Q: What does r2SCAN meta-GGA give for elpasolite YNaCs2Br6 [Fm-3m]?
A: The calculated VBM–CBM gap is 4.74 eV.

Q: What does HSEsol give for Ni2LuSi2 [I4/mmm]?
A: The calculated VBM–CBM gap is 0.00 eV.

Task: estimate the DFT (PBEsol) result for PbInScBr6 [P312].
Answer: calculated VBM–CBM gap 2.34 eV

Q: What does DSH give for ZnMgS2 [Pmc21]?
A: The calculated VBM–CBM gap is 4.62 eV.

Task: estimate the HSE06 hybrid DFT result for InKO2 [P63/mmc] (under biaxial strain of +1% in the (11-20) plane).
Answer: calculated VBM–CBM gap 3.60 eV

Q: What does vdW-DF-cx give for ScLuTe2BrCl [Pmm2] (under biaxial strain of +1.5% in the (001) plane)?
A: The calculated VBM–CBM gap is 0.67 eV.

When Hf3N4 (cubic (c-Hf3N4), I-43d) is measured, the band gap is 1.8 eV.
Task: estimate the HSE06 hybrid DFT result for Hf3N4 [Pnma].
Answer: calculated VBM–CBM gap 1.95 eV

Task: estimate the r2SCAN50 result for In5NP2As2 [R3m] ((0001) biaxial strain, ε∥ = -2.4%, ε⊥ = 0).
Answer: calculated VBM–CBM gap 1.43 eV